InGaZnO4 quenched into the amorphous state at 270 K ps⁻¹, O atom (bonded to 2 In and 1 Zn; 2.89 Å from the defect) at an O vacancy holding two H (charge 0; as two H on metals; the missing O was bonded to 2 In and 2 Ga; nearest metals Ga at 1.8 Å, In at 2.1 Å, Ga at 2.4 Å, In at 2.5 Å and In at 3.6 Å)
functional: r²SCAN
remark: not checked against measurements; a learned potential made the glass; with the core hole its sign may differ
initial-state O 1s binding energy relative to the average for oxygen in the defect-free film: -0.65 eV
O 1s binding energy shift in the initial-state approximation, relative to the same atom without the defect: -0.14 eV